{"compound": "a-InGaZnO₄", "system": "O atom (bonded to 1 In, 1 Ga and 1 Zn; 3.16 Å from the defect) at interstitial H (charge -1; as H on metal; nearest metals Zn at 1.6 Å, Zn at 1.7 Å, Ga at 2.5 Å, Ga at 2.8 Å and In at 3.5 Å)", "method": "LAK on r²SCAN geometries", "remark": "such values missed their lab check; a learned potential made the glass; usually not the lowest form at this charge; includes a lasting rearrangement of the glass", "¹⁷O C_Q [MHz]": 5.01}